Crystal; Case; Method; Remark; Equilibrium charge state for EF = E_VBM of a-InGaZnO4 [e]; Stable charge state at the CBM of amorphous InGaZnO4 [e]
Al_Ga + F near the interface of amorphous Al2O3 on amorphous InGaZnO4; a-InGaZnO4 side of interface 1, d = 0.4 Å; HISS; "one site in one model; shallow levels aren't counted; includes a wider rearrangement of the stack; a charge that is stable in HSE06 wasn't tried in r2SCAN"; 2; -1
an O vacancy with added 2 H near the interface of amorphous SiO2 on amorphous InGaZnO4; 0.8 Å into the amorphous InGaZnO4 from interface 1; HISS; "one site in one model; shallow levels aren't counted; the passivant doesn't stay bonded at the defect; includes a wider rearrangement of the stack; its depth differs with its charge"; 4; 2